According to SCAN+rVV10, an isolated sheet of CaTlTeI [#160] (1L) (remark: doubtful) has a VBM depth below vacuum of 6.24 eV.